{"compound": "m-HfO₂", "system": "Ti_Hf–Zr_Hf center, charge -1, spin 1/2, about C1 symmetry, nucleus: Ti with 7 O at 2.03 to 2.32 Å, part of the defect and with the most spin", "method": "HSE", "remark": "transition-metal guests' couplings missed their lab check; much of the isotropic part may be the PAW potential's error; the orbital term is left out, and may be large", "isotropic part of the ⁴⁷Ti hyperfine tensor [MHz]": 43.5}
{"compound": "hydroxylated (101) face of α-cristobalite SiO₂ with 4.9 OH nm⁻² present as single silanols", "system": "band of the antisymmetric Si-C stretch of CH3 bonded to Si (mixed with the motion of the slab's own bonds; rock of CH3 bonded to Si; 2 modes per cell) at the reacting site before the step O-SiMe3* + ZrCl4 → O-ZrCl3* + SiMe3Cl (earlier: SiMe3(NMe2) binds at O-H and loses NMe2 as HNMe2), A_cell = 1.6 nm²", "method": "rev-vdW-DF2", "remark": "such values missed their lab check in r2SCAN+rVV10; less sure, as it couples to atoms that were held", "mean harmonic wavenumber weighted by IR intensity [cm⁻¹]": 671}
{"compound": "clean m-ZrO₂(1̄11)", "system": "surface Zr atom (bonded to 6 O, and to C of the adsorbate; 1.3 Å below the adsorbate-free surface's top heavy atom; one of 3 alike) beside intact adsorbed MgCp2, surface coverage 0.75 nm⁻²", "method": "HSE06 ΔSCF on r2SCAN+rVV10 geometries", "remark": "its lab check passed, but had no case like this; partly dissociated, with a bond stretched by over 18%; less sure for a transition metal in a compound", "Zr 3d5/2 CLS relative to the substrate component [eV]": 0.01}